{"formula": "S₅Sn₂TeW", "sg": "P3m1", "xc": "HSE06+D3(BJ)", "E_f [eV per atom]": -0.37}
{"formula": "Nb2RuNi", "sg": "P4/mmm", "xc": "DFT (r2SCAN)", "cell volume per atom [Å³ per atom]": 14.9}